Relaxed structures from a DFT study of B on Si's site next to F on O's site in Si2N2O (Cmc21)

They can include metastable forms and reference structures, such as a clean host or a free molecule. Learned potentials proposed many of the starting structures, and made any amorphous part.

A periodic cell (BFN64O31Si63), relaxed in HSE06:
160
Lattice="-4.4433 -8.2584 -9.7141 4.4433 8.2584 -9.7141 13.33 2.7528 0" pbc="T T T"
N 1.947 -0.678 -17.753
N 11.367 2.076 -17.764
N 6.406 2.061 -17.743
O 13.321 3.902 -17.254
O 8.884 1.13 -17.228
Si 1.564 0.835 -17.006
Si 7.315 0.811 -16.977
Si 10.46 0.826 -17.003
Si 11.74 3.598 -17.034
N 11.357 3.442 -15.358
N 2.486 -2.067 -15.318
N 1.937 0.689 -15.333
N 6.939 0.659 -15.297
N 10.828 0.678 -15.331
N 2.498 3.441 -15.328
N 6.396 3.416 -15.322
O -0.024 -1.134 -14.854
O 8.894 -1.16 -14.81
O 4.435 1.602 -14.809
O 8.877 4.375 -14.828
Si 1.541 -0.818 -14.588
Si 10.463 -0.831 -14.571
Si 2.863 1.928 -14.574
Si 6.011 1.909 -14.565
Si 11.737 1.937 -14.592
Si 7.305 4.671 -14.572
Si 10.45 4.686 -14.588
Si 7.321 -0.855 -14.539
N 2.452 -3.425 -12.891
N 6.535 -3.316 -12.851
N 1.853 -0.668 -12.903
N 10.848 -0.682 -12.901
N 6.387 2.025 -12.892
N 2.476 2.075 -12.904
N 11.368 2.081 -12.914
N 6.939 4.802 -12.897
N 10.818 4.829 -12.914
N 15.299 7.59 -12.903
N 6.99 -0.797 -12.837
O 0.003 -4.375 -12.363
F 4.261 -1.546 -12.41
O 8.88 1.117 -12.385
O 4.451 3.869 -12.392
O 13.299 3.943 -12.366
O 8.881 6.644 -12.375
Si -1.571 -4.683 -12.14
Si 1.573 -4.695 -12.132
B 6.651 -2.034 -12.112
Si 2.737 -1.916 -12.14
Si 7.307 0.771 -12.134
Si 10.459 0.827 -12.148
Si 1.536 0.851 -12.14
Si 6.023 3.548 -12.143
Si 2.874 3.579 -12.147
Si 11.732 3.588 -12.148
Si 7.311 6.314 -12.142
Si 10.454 6.333 -12.147
N 6.559 -2.094 -10.641
N -1.943 -4.826 -10.468
N 1.981 -4.834 -10.466
N 6.936 -4.839 -10.483
N 2.443 -2.066 -10.468
N 1.939 0.688 -10.473
N 6.944 0.684 -10.464
N 10.85 0.688 -10.477
N 2.497 3.433 -10.475
N 6.39 3.426 -10.469
N 11.354 3.439 -10.477
N 6.926 6.178 -10.471
N 10.837 6.187 -10.475
N 11.383 8.932 -10.472
N 15.283 8.935 -10.475
O 4.46 -3.795 -10
O 0.015 -6.638 -9.942
O -0.018 -1.116 -9.936
O 8.918 -1.115 -9.934
O 4.441 1.602 -9.947
O 8.878 4.369 -9.947
O 4.444 7.121 -9.95
O 13.333 7.11 -9.944
Si 6.051 -3.536 -9.805
Si -1.561 -6.332 -9.709
Si 1.591 -6.338 -9.703
Si 2.882 -3.567 -9.721
Si 1.552 -0.809 -9.701
Si 7.335 -0.829 -9.747
Si 10.487 -0.816 -9.71
Si 2.869 1.926 -9.715
Si 6.016 1.919 -9.713
Si 11.739 1.944 -9.707
Si 7.304 4.675 -9.712
Si 10.45 4.686 -9.711
Si 6.018 7.429 -9.712
Si 11.758 7.427 -9.71
Si 14.907 7.429 -9.716
Si 16.197 10.182 -9.717
N 6.401 -3.407 -8.108
N 6.915 -0.684 -8.08
N -1.949 -6.181 -8.04
N 2.506 -3.439 -8.045
N 1.944 -0.676 -8.035
N 10.868 -0.667 -8.041
N 2.487 2.075 -8.043
N 6.397 2.074 -8.042
N 11.362 2.093 -8.033
N 6.933 4.83 -8.039
N 10.831 4.834 -8.041
N 11.374 7.576 -8.039
N 15.292 7.58 -8.046
O 0.014 -4.37 -7.524
O 4.434 -1.604 -7.519
O 8.884 1.119 -7.534
O 4.451 3.89 -7.508
O 13.322 3.901 -7.501
O 8.881 6.652 -7.509
Si -1.561 -4.674 -7.284
Si 1.586 -4.687 -7.283
Si 2.863 -1.928 -7.283
Si 6.011 -1.927 -7.31
Si 1.568 0.833 -7.277
Si 7.308 0.815 -7.304
Si 10.46 0.832 -7.284
Si 2.875 3.58 -7.284
Si 6.027 3.579 -7.28
Si 11.743 3.598 -7.265
Si 7.307 6.337 -7.279
Si 10.455 6.336 -7.278
N 2.47 -2.083 -5.616
N 6.401 -2.075 -5.638
N 1.962 0.678 -5.61
N 6.937 0.671 -5.629
N 10.833 0.694 -5.612
N 2.497 3.431 -5.613
N 6.432 3.432 -5.613
N 11.363 3.465 -5.59
N 10.839 6.198 -5.613
O -0.011 -1.122 -5.086
O 8.892 -1.144 -5.09
O 4.457 1.624 -5.101
O 8.911 4.398 -4.967
Si 1.567 -0.828 -4.855
Si 7.315 -0.833 -4.868
Si 10.465 -0.818 -4.858
Si 2.882 1.926 -4.857
Si 6.034 1.925 -4.863
Si 11.743 1.949 -4.857
Si 7.322 4.689 -4.837
Si 10.491 4.737 -4.785
N 1.962 -0.694 -3.188
N 6.929 -0.683 -3.196
N 2.507 2.066 -3.184
N 6.405 2.069 -3.189
N 11.354 2.102 -3.19
O 8.886 1.13 -2.669
O 13.362 3.865 -2.652
Si 1.603 0.812 -2.425
Si 7.315 0.818 -2.43
Si 10.462 0.835 -2.43
Si 11.784 3.588 -2.424
N 1.977 0.673 -0.753

A periodic cell (BFN64O31Si63), relaxed in DD-r2SCAN (31.1% exact exchange):
160
Lattice="-4.4162 -8.2106 -9.6588 4.4162 8.2106 -9.6588 13.2486 2.7369 0" pbc="T T T"
N 11.303 2.062 -17.66
N 1.93 -0.676 -17.649
N 6.362 2.048 -17.64
O 13.24 3.881 -17.157
O 8.83 1.126 -17.132
Si 1.554 0.831 -16.908
Si 7.271 0.808 -16.88
Si 10.395 0.822 -16.905
Si 11.67 3.577 -16.935
N 11.294 3.423 -15.267
N 2.476 -2.054 -15.228
N 1.921 0.686 -15.243
N 6.901 0.657 -15.208
N 10.758 0.676 -15.241
N 2.488 3.423 -15.238
N 6.352 3.399 -15.233
O -0.022 -1.13 -14.767
O 8.838 -1.155 -14.727
O 4.408 1.592 -14.728
O 8.824 4.348 -14.745
Si 7.276 -0.851 -14.455
Si 1.534 -0.814 -14.503
Si 10.397 -0.827 -14.487
Si 2.846 1.917 -14.49
Si 5.974 1.897 -14.481
Si 11.667 1.925 -14.507
Si 7.261 4.643 -14.488
Si 10.386 4.657 -14.503
N 2.444 -3.407 -12.815
N 6.487 -3.301 -12.776
N 6.948 -0.791 -12.763
N 1.847 -0.666 -12.826
N 10.776 -0.68 -12.824
N 6.343 2.013 -12.816
N 2.467 2.061 -12.828
N 11.303 2.067 -12.838
N 6.902 4.773 -12.821
N 10.749 4.799 -12.837
N 15.2 7.544 -12.827
O 0.003 -4.346 -12.296
F 4.244 -1.543 -12.347
O 8.824 1.112 -12.316
O 4.424 3.849 -12.323
O 13.22 3.917 -12.3
O 8.827 6.608 -12.308
Si -1.561 -4.655 -12.07
Si 1.563 -4.667 -12.063
Si 2.729 -1.906 -12.07
Si 1.529 0.845 -12.07
Si 7.262 0.769 -12.063
Si 10.393 0.823 -12.078
Si 5.985 3.529 -12.072
Si 2.858 3.56 -12.077
Si 11.663 3.567 -12.078
Si 7.267 6.279 -12.071
Si 10.39 6.297 -12.077
B 6.603 -2.022 -12.041
N 6.509 -2.079 -10.573
N -1.926 -4.797 -10.406
N 1.962 -4.804 -10.404
N 6.899 -4.809 -10.421
N 2.44 -2.051 -10.407
N 1.923 0.686 -10.411
N 6.907 0.683 -10.402
N 10.779 0.686 -10.415
N 2.487 3.416 -10.413
N 6.347 3.409 -10.407
N 11.293 3.421 -10.414
N 6.89 6.144 -10.409
N 10.766 6.153 -10.413
N 11.319 8.883 -10.409
N 15.185 8.886 -10.413
O 0.014 -6.602 -9.888
O 4.433 -3.781 -9.943
O -0.016 -1.114 -9.883
O 8.862 -1.11 -9.881
O 4.414 1.591 -9.893
O 8.825 4.341 -9.894
O 4.417 7.077 -9.896
O 13.251 7.067 -9.89
Si -1.551 -6.296 -9.653
Si 2.865 -3.547 -9.664
Si 6.012 -3.517 -9.747
Si 7.29 -0.825 -9.69
Si 10.422 -0.812 -9.654
Si 2.853 1.914 -9.658
Si 5.979 1.908 -9.656
Si 11.67 1.932 -9.651
Si 7.261 4.647 -9.655
Si 10.386 4.658 -9.655
Si 5.981 7.385 -9.656
Si 11.687 7.384 -9.654
Si 14.815 7.386 -9.66
Si 16.099 10.122 -9.661
Si 1.58 -6.302 -9.647
Si 1.544 -0.806 -9.645
N 6.356 -3.39 -8.058
N -1.933 -6.147 -7.992
N 2.495 -3.421 -7.997
N 1.927 -0.674 -7.987
N 6.878 -0.681 -8.031
N 10.796 -0.665 -7.993
N 2.477 2.061 -7.995
N 6.353 2.06 -7.994
N 11.299 2.079 -7.985
N 6.896 4.8 -7.991
N 10.76 4.805 -7.993
N 11.31 7.531 -7.991
N 15.194 7.534 -7.998
O 0.014 -4.342 -7.483
O 4.407 -1.593 -7.478
O 8.83 1.115 -7.494
O 4.424 3.87 -7.468
O 13.241 3.88 -7.461
O 8.827 6.616 -7.471
Si 5.974 -1.915 -7.267
Si 7.264 0.812 -7.261
Si 1.576 -4.659 -7.241
Si -1.55 -4.647 -7.242
Si 2.846 -1.916 -7.24
Si 1.558 0.829 -7.235
Si 10.396 0.829 -7.242
Si 2.858 3.56 -7.242
Si 5.989 3.559 -7.238
Si 11.672 3.578 -7.223
Si 7.264 6.301 -7.237
Si 10.39 6.3 -7.236
N 2.46 -2.069 -5.581
N 6.357 -2.061 -5.603
N 1.945 0.676 -5.575
N 6.899 0.669 -5.594
N 10.762 0.692 -5.578
N 2.486 3.413 -5.579
N 6.387 3.414 -5.579
N 11.299 3.446 -5.556
N 10.767 6.164 -5.579
O -0.011 -1.117 -5.059
O 8.838 -1.139 -5.063
O 4.43 1.613 -5.075
O 8.856 4.369 -4.945
Si 1.557 -0.824 -4.826
Si 7.271 -0.829 -4.839
Si 10.401 -0.814 -4.829
Si 2.865 1.914 -4.829
Si 5.996 1.913 -4.835
Si 11.672 1.937 -4.828
Si 7.278 4.661 -4.809
Si 10.425 4.709 -4.758
N 1.945 -0.692 -3.167
N 6.892 -0.681 -3.175
N 2.497 2.052 -3.164
N 6.36 2.055 -3.168
N 11.289 2.087 -3.169
O 8.832 1.126 -2.656
O 13.28 3.845 -2.639
Si 1.592 0.809 -2.41
Si 7.27 0.814 -2.415
Si 10.397 0.831 -2.415
Si 11.712 3.568 -2.409
N 1.959 0.671 -0.746
